Computed values

compound	space group	case	method	remark	result
amorphous In-Ga-Zn oxide (In:Ga:Zn = 2:3:1)	-	Zn atom (bonded to 5 O; 3.50 Å from the defect) at interstitial H (charge -1; as H on metal; nearest metals Ga at 1.6 Å, Ga at 2.3 Å, Ga at 2.5 Å, Ga at 2.7 Å and Ga at 3.0 Å)	r2SCAN meta-GGA	not checked against measurements; a learned potential made the glass; usually not the lowest form at this charge; without the cell's charged background, about 0.2 eV higher per unit of positive charge; with the core hole its sign may differ	initial-state Zn 1s binding-energy shift (relative to its element's mean in the defect-free film) 0.10 eV; initial-state Zn 1s binding-energy shift (relative to the same atom without the defect) -0.03 eV
non-crystalline ZrSiO4	-	one N2 molecule, at one cell's lowest site, centred 2.71 Å from the nearest atom of the undisturbed glass, closest contact N to Zr 2.51 Å, at rest	r2SCAN+rVV10	a learned potential made the glass; bonds of the glass change	harmonic wavenumber of the guest with the glass held still (highest mode) 2500 cm-1; harmonic wavenumber of the guest with the glass held still (2nd highest mode) 280 cm-1; harmonic wavenumber of the guest with the glass held still (3rd highest mode) 220 cm-1; harmonic wavenumber of the guest with the glass held still (4th highest mode) 180 cm-1; harmonic wavenumber of the guest with the glass held still (5th highest mode) 160 cm-1; harmonic wavenumber of the guest with the glass held still (6th highest mode) 110 cm-1
(-111)-oriented monoclinic HfO2 with a hydroxylated surface holding 2.3 terminal OH, 2.3 bridged OH and 2.3 H2O per square nanometre	-	surface O atom (bonded to 2 H and Hf; donating an H bond to F; 0.2 Å below the adsorbate-free surface's top heavy atom) beside reacted hexafluorobutadiene (split into F (on Hf) and C4F5 (on O)), coverage 0.76 per nm²	PBEsol ΔSCF on r2SCAN+rVV10 geometries	its lab check passed, but had no case like this; other products may be lower	core-level O 1s binding energy (from the vacuum level of the adsorbate-free surface, calibrated to one measured line) 538.75 eV; core-level O 1s binding-energy shift (relative to the substrate's own line) 3.86 eV
InAlP2	P-4m2	Sn at the In position	HSE06 hybrid DFT	-	distance from the Sn atom to its nearest neighbour, P (charge 0) 2.56 Å; displacement of the Sn atom from the lattice site (charge 0) 0.01 Å; distance from the Sn atom to its nearest neighbour, P (charge -1) 2.55 Å; displacement of the Sn atom from the lattice site (charge -1) 0.94 Å
amorphous SnO2	-	reaction Sn-O + NH3 → Sn-NH2 + H-O of one molecule with one Sn-O bond, at one 2.05 Å bond picked for a low transition state, with the attacked Sn bonded to 5 O, and the leaving O to 3 Sn at angles of 106° and 126° to the bond	PBE0-D3(BJ) on r2SCAN+rVV10 geometries	barely checked against measurements; a learned potential made the glass; other bonds change too; probably about 0.2 eV too low, to judge by coupled cluster on molecules; the search is unsure in glasses with a metal; includes the molecule's move from another atom, where it may react more easily; the attacked bond doesn't fully break	activation barrier (from the molecule's lowest state beside the bond) 0.51 eV
elementary step SiCl3OH* → SiCl3* + OH* on the Si-terminated tetragonal WSi2(112) slab bearing 12.9 O per nm²	-	1.24 nm² cell	optB88-vdW//rev-vdW-DF2	the same calculation in rev-vdW-DF2 missed its lab check on clean surfaces' barriers; the surface itself rearranges; the layer rearranges into a higher form than its reference, and a lower one may exist; may include a further rebuilding of the surface; only an estimate, as no saddle converged	reverse activation barrier from the separately adsorbed products 1.98 eV
free monolayer of h-BN	-	one impact of a neutral 25 eV H atom, incident along the normal, on a line that passes 0.71 Å from B at the top and 0.73 Å from N at the top, slab at 0 K, depths below the host's highest atom, negative above it	r2SCAN molecular dynamics	one trajectory, not a mean	gain in potential energy (at 0.1 fs) -0.04 eV; gain in potential energy (at 1 fs) 0.01 eV; gain in potential energy (at 2 fs) 0.46 eV; gain in potential energy (at 2.9 fs) 2.35 eV; gain in potential energy (at 3.8 fs) 10.50 eV; gain in potential energy (at 3.9 fs) 12.27 eV
amorphous oxide with a metal composition of In:Ga:Zn = 1:4:1	-	Ga atom (bonded to 4 O; 3.80 Å from the defect) at an O vacancy (charge 0; the missing O was bonded to 3 Ga; nearest metals Ga at 1.5 Å, Ga at 1.6 Å, Ga at 2.6 Å, Ga at 3.5 Å and Zn at 3.5 Å)	LAK on r2SCAN geometries	such values missed their lab check; a learned potential made the glass	quadrupole coupling C_Q of ⁷¹Ga 11.0 MHz
orthorhombic (Pca2_1) HfO2(111) ferroelectric capacitor with Ru(0001) electrodes at zero bias	-	6 cation planes thick, hcp Ru strained to fit the film, abrupt single-domain model, polarization counted from cubic fluorite, with 1/2 N added for each outermost cation at its top interface, polarized toward the top interface, at the interface that the polarization points toward	r2SCAN+rVV10	not checked against measurements	areal density of contacts from the film's Hf to the electrode's Ru 29.0 per nm²; shortest length of contacts from the film's Hf to the electrode's Ru 2.88 Å; mean length of contacts from the film's Hf to the electrode's Ru 3.42 Å
(-111) HfF4 surface	-	reaction Hf(C2H5)* + 3 F* → Hf vacancy + HfF3(C2H5)(g) at a top Hf atom (originally bonded to 6 F), 1.78 nm² cell	HSE06-D3(BJ)//r2SCAN+rVV10	not checked against measurements	desorption energy of the etch product 2.80 eV
beta-Ga2O3	-	Sr at the Ga position, on the Ga site with 6 O neighbours at a mean 2.00 Å, net spin 1 μB at charge 0 and 0 μB at charge -1	r2SCAN meta-GGA	the same atoms are lower as another defect; the host also self-traps holes; from an extrapolated curve; such barriers missed their lab check, and real ones can be far lower	classical capture barrier from the configuration-coordinate curves (hole capture at charge -1) 0.04 eV; Marcus capture barrier (hole capture at charge -1) 0.09 eV
interstitial H near the interface of GeO2 on Ge(001)	-	5.0 Å into the amorphous GeO2 from interface 1, bonded to 1 O at charge +1, bonded to 1 O at charge -1, Fermi level at the VBM of Ge, against H2 molecules	HSE06 hybrid DFT	one site in one model; its depth differs with its charge; not checked against measurements	formation energy (charge +1) -0.03 eV
magnesium-doped Hf0.75Zr0.25O2 in the polar Pca2_1 phase, Mg on 6.25% of cation sites with compensating V_O on 3.12% of O sites	-	stress-free, one quasi-random Hf23Zr7Mg2O62 cell, single domain, axis 1 the long one and 3 along the polarization as counted from fluorite	r2SCAN+rVV10	-	clamped-ion piezoelectric constant e33 0.53 C/m²; internal-strain part of the piezoelectric constant e33 -1.38 C/m²; clamped-ion elastic constant C33 444 GPa
Mg solute at the Σ9(114)[1-10] STGB in fcc Rh	-	one solute atom per 1.23 nm²	DFT (PBEsol)	only its sign in r2SCAN was checked against measurements; the fracture surfaces are metastable	Rice-Wang change in the work of separation per solute atom (negative if embrittling) (solute at its most stable site on either fracture surface) -0.54 eV
theta-Al2O3	-	Al-site vacancy, on the Al site with 4 O neighbours at a mean 1.77 Å, net spin 3 μB at charge +2 and 2 μB at charge +1	DD-r2SCAN	the same atoms are lower as another defect; the spin is unsure; such barriers missed their lab check, and real ones can be far lower	classical capture barrier from the configuration-coordinate curves (hole capture at charge +1) 0.02 eV; Marcus capture barrier (hole capture at charge +1) 0.04 eV
amorphous gallium zinc oxide with an atomic Ga:Zn ratio of 1:1	-	O atom (bonded to 1 Ga and 3 Zn; 3.31 Å from the defect) at interstitial H (charge -1; as H on metal; nearest metals Ga at 1.5 Å, Zn at 2.8 Å, Zn at 2.9 Å, Ga at 3.1 Å and Ga at 3.2 Å)	LAK on r2SCAN geometries	such values missed their lab check; a learned potential made the glass; usually not the lowest form at this charge	quadrupole coupling C_Q of ¹⁷O 2.18 MHz
aqueous-phase hydrolysis of the Si-O linkage by H3O⁺ in the Si(OH)3-OSi(OH)3 cluster representing SiO2	-	6 further explicit waters, etchant at 1 mol/L, associative path	ωB97M-V/C-PCM//B3LYP-D4	this method missed its lab check; probably too high, as the hydronium must stay beside the bond	Gibbs energy of the reactant complex relative to the separated reactants (25 °C) 11.7 kJ/mol; Gibbs energy of the intermediate relative to the separated reactants (adduct, 25 °C) 59.8 kJ/mol; Gibbs energy of the second transition state relative to the separated reactants (Si-O breaks and 2 H transfers, 25 °C) 80.1 kJ/mol; Gibbs energy of the product complex relative to the separated reactants (25 °C) 32.4 kJ/mol
gas-phase ligand-exchange reaction TaI5 + SiH(CH3)3 → TaHI4 + SiI(CH3)3	-	-	ωB97M-V//ωB97X-D3(BJ)	not checked against measurements	reaction enthalpy at 298 K -12.2 kJ/mol; Gibbs energy of reaction at 100 °C and 1 bar -17.7 kJ/mol; Gibbs energy of reaction at 200 °C and 1 bar -19.6 kJ/mol; Gibbs energy of reaction at 300 °C and 1 bar -21.6 kJ/mol; Gibbs energy of reaction at 400 °C and 1 bar -23.6 kJ/mol
the reaction Si3H8* → SiH3SiHSiH3* + H* on Si-terminated tetragonal MoSi2(112) precovered with 3.6 (Cp) per nm²	-	1.65 nm² cell	harmonic transition-state theory on optB88-vdW//rev-vdW-DF2	the same calculation in rev-vdW-DF2 missed its lab check on clean surfaces' barriers; the layer rearranges into a higher form than its reference, and a lower one may exist; the barrier may be too high, as the path starts above the reactants' lowest state; the search may have missed a lower arrangement of the layer	log10 of the backward rate constant in s⁻¹ (300 °C, per site at unit coverages) 4.2
RhAl	Pm-3m	lithium impurity atoms dissolved, rich limits set by the pure elements or spontaneous vacancies, ignoring other compounds	PBEsol on r2SCAN geometries	the same calculation in r2SCAN missed its lab check; may not be converged with the cell's size; this route is in doubt	equilibrium activation energy of diffusion by Al vacancies, from its most stable site (Rh-rich) 2.46 eV; equilibrium activation energy of diffusion by Al vacancies, from its most stable site (Al-rich) 5.00 eV
InP	-	pair made of a P-site vacancy and Si at the In position, charge 0	r2SCAN meta-GGA	such values missed their lab check, which had only other elements; one k-point can split like atoms by about 0.3 eV	initial-state P 2p binding-energy shift from the perfect crystal (mean over 2 atoms 4.2 Å from the defect's centre) -0.06 eV; initial-state In 3d binding-energy shift from the perfect crystal (one atom 4.3 Å from the defect's centre, the lower in value of 2 sorts there) 0.04 eV; initial-state In 3d binding-energy shift from the perfect crystal (mean over 2 atoms 4.3 Å from the defect's centre, the higher in value of 2 sorts there) 0.13 eV; initial-state P 2p binding-energy shift from the perfect crystal (mean over 2 atoms 4.3 Å from the defect's centre) 0.21 eV
amorphous gallium zinc oxide with an atomic Ga:Zn ratio of 2:1	-	Zn atom (bonded to 4 O; 3.68 Å from the defect) at an O vacancy (charge 0; the missing O was bonded to 3 Ga; nearest metals Ga at 1.3 Å, Ga at 1.8 Å, Ga at 2.9 Å, Zn at 3.4 Å and Ga at 3.5 Å)	r2SCAN meta-GGA	not checked against measurements; a learned potential made the glass; includes a lasting rearrangement of the glass; with the core hole its sign may differ	initial-state Zn 1s binding-energy shift (relative to its element's mean in the defect-free film) -0.53 eV; initial-state Zn 1s binding-energy shift (relative to the same atom without the defect) -0.26 eV
second transition state in the aqueous cleavage of the Ge-Ge bond of Ge(OH)3-GeH3 (a cluster model of germanium) by HF with H3O⁺	-	3 further explicit waters, etchant at 1 mol/L, its parts already together, associative path; at this point: Ge-Ge breaks and 2 H transfers	B3LYP-D4/C-PCM	-	Ge-Ge distance (bond to the leaving group) 3.571 Å; magnitude of the imaginary frequency 53 cm-1
tetragonal (P42/nmc) Hf0.5Zr0.5O2 with Al on 9.38% of the cation sites and V on 9.38% of the cation sites	-	stress-free, one quasi-random Hf13Zr13Al3V3O64 cell	DFT-LDA	the same calculation in r2SCAN+rVV10 missed its lab check; the tetragonal cell is distorted, and is tetragonal only on average	mean static permittivity (at fixed strain) 29.5; lowest principal static permittivity (at fixed strain) 19.4; middle principal static permittivity (at fixed strain) 28.6; highest principal static permittivity (at fixed strain) 40.4